DFT results

At the ωB97X-D3(BJ) level, gaseous Ir(C5Me5)(CO)⁻ (doublet, anion of: carbonyl(pentamethylcyclopentadienyl)iridium) shows a zero-point vibrational energy of 6.248 eV.
At the ωB97X-D3(BJ) level, gaseous SiFBr (name: bromofluorosilylene) shows a zero-point vibrational energy of 0.095 eV.
At the ωB97X-D3(BJ) level, gaseous Ta(NEtMe)2⁻ (triplet, anion of: bis(ethylmethylamido)tantalum) (remark: a ground state's spin is unsure) shows a zero-point vibrational energy of 5.947 eV.
According to ωB97X-D3(BJ), gaseous CCl2BrI⁻ (doublet, anion of: bromodichloroiodomethane) has a zero-point vibrational energy of 0.186 eV, a lowest harmonic vibrational wavenumber of 60 cm-1 and a highest harmonic vibrational frequency of 793 cm-1.
At the ωB97X-D3(BJ) level, gaseous Zn(MeCp)⁻ (singlet, rearranged, anion of: (methylcyclopentadienyl)zinc) shows a zero-point vibrational energy of 2.974 eV.
According to ωB97X-D3(BJ), gaseous WHCl2⁻ (quintet, anion of: dichlorohydridotungsten) has a zero-point vibrational energy of 0.187 eV.
According to ωB97X-D3(BJ), gaseous HfF3(OH)⁻ (doublet, anion of: trifluoro(hydroxo)hafnium) has a zero-point vibrational energy of 0.477 eV, a lowest harmonic vibrational wavenumber of 80 cm-1 and a highest harmonic vibrational frequency of 3920 cm-1.
At the ωB97X-D3(BJ) level, gaseous GeH(OH)2⁻ (singlet, anion of: hydridodihydroxogermanium) shows a zero-point vibrational energy of 0.905 eV, a lowest harmonic vibrational wavenumber of 189 cm-1 and a highest harmonic vibrational frequency of 3895 cm-1.
According to ωB97X-D3(BJ), gaseous AlHPh (name: hydrido(phenyl)aluminium) has a zero-point vibrational energy of 2.645 eV.
At the ωB97X-D3(BJ) level, gaseous InCl3(py)⁺ (doublet, cation of: trichloro(pyridine)indium) shows a zero-point vibrational energy of 2.598 eV.
According to ωB97X-D3(BJ), gaseous SFBr (name: bromofluorosulfur) has a zero-point vibrational energy of 0.094 eV.
At the ωB97X-D3(BJ) level, gaseous MoCl5(NH2)⁺ (doublet, rearranged, cation of: amidopentachloromolybdenum) shows a zero-point vibrational energy of 0.894 eV.
At the ωB97X-D3(BJ) level, gaseous Rh(C2H4)⁺ (triplet, cation of: (ethylene)rhodium) shows a zero-point vibrational energy of 1.464 eV, a lowest harmonic vibrational wavenumber of 312 cm-1 and a highest harmonic vibrational frequency of 3246 cm-1.
According to ωB97X-D3(BJ), gaseous Hf(OMe)4(NHMe2) (name: (dimethylamine)tetramethoxohafnium) has a zero-point vibrational energy of 7.124 eV.
At the ωB97X-D3(BJ) level, gaseous SiF2Br⁻ (singlet, anion of: bromodifluorosilyl radical) shows a zero-point vibrational energy of 0.154 eV.
According to ωB97X-D3(BJ), gaseous AlMeI⁻ (singlet, anion of: iodo(methyl)aluminium) has a zero-point vibrational energy of 0.953 eV, a lowest harmonic vibrational wavenumber of 130 cm-1 and a highest harmonic vibrational frequency of 3081 cm-1.
At the ωB97X-D3(BJ) level, gaseous ZnMe2(NH3)⁺ (doublet, cation of: amminedimethylzinc) shows a zero-point vibrational energy of 2.930 eV.
At the ωB97X-D3(BJ) level, gaseous SnMe3(iPr) (name: isopropyltrimethyltin) shows a zero-point vibrational energy of 5.497 eV.
According to ωB97X-D3(BJ), gaseous WF5(NEt2) (name: (diethylamido)pentafluorotungsten) has a zero-point vibrational energy of 4.159 eV.
At the ωB97X-D3(BJ) level, gaseous SiH2FBr⁺ (doublet, cation of: bromofluorosilane) shows a zero-point vibrational energy of 0.549 eV, a lowest harmonic vibrational wavenumber of 175 cm-1 and a highest harmonic vibrational frequency of 2347 cm-1.
According to ωB97X-D3(BJ), gaseous Te(OMe)2⁺ (doublet, cation of: dimethoxotellurium) has a zero-point vibrational energy of 2.284 eV.
At the ωB97X-D3(BJ) level, gaseous IrFCl3 (name: trichlorofluoroiridium) shows a zero-point vibrational energy of 0.164 eV, a lowest harmonic vibrational wavenumber of 24 cm-1 and a highest harmonic vibrational frequency of 658 cm-1.
According to ωB97X-D3(BJ), gaseous BF(NH2)⁻ (singlet, anion of: amidofluoroboron) has a zero-point vibrational energy of 0.804 eV, a lowest harmonic vibrational wavenumber of 228 cm-1 and a highest harmonic vibrational frequency of 3730 cm-1.
According to ωB97X-D3(BJ), gaseous NbH4⁺ (triplet, rearranged, cation of: niobium tetrahydride) has a zero-point vibrational energy of 0.790 eV, a lowest harmonic vibrational wavenumber of 565 cm-1 and a highest harmonic vibrational frequency of 2579 cm-1.